Computed values

CsRb2Au3Sb2 (C2/m) | HSE06 | median optical transition energy: 3.391 eV
rhombohedral Ba<sub>4</sub>Zn<sub>3</sub> (R-3m, #166) | PBEsol | mean density of states in a window of roughly ±0.4 eV centred on E<sub>F</sub>: 1.032 states/eV per atom
triclinic Sc<sub>2</sub>Te<sub>3</sub> (scandium(III) telluride) (P-1, #2), Bi dopant on a Te site (Bi<sub>Te</sub>) (site 1 of 6), 1 out of 24 | HSE06 | calculated highest occupied to lowest unoccupied eigenvalue gap: 0.000 eV
Ti2IrRh (Cmcm), (001) surface, 4.3 Å film | HSE06 | work function Φ: 4.2 eV
tetragonal Pd<sub>8</sub>In (110) (I4/mmm, #139), 5.9 Å slab | PBEsol | specific surface energy: 1.9 J/m²
VFePt2 (Pmmn), (100) surface, 4.3 Å film | PBEsol (remark: doubtful) | work function Φ: 5.1 eV
Cs4Re6Se13 (C2/c), Mo substituting for Re (site 2 of 3), 1 in 12 | AM05 | calculated largest energy gap near the Fermi level: 1.084 eV | calculated highest occupied to lowest unoccupied eigenvalue gap: 0.000 eV
monoclinic Li<sub>2</sub>MgZrSe<sub>4</sub> (P2/m, #10), neutral Zr vacancy defect (v<sub>Zr</sub>), 32-atom supercell, referenced to the pure elements | PET-OMat-S+D3(BJ) (machine-learned potential) | E<sub>form</sub>: 7.2 eV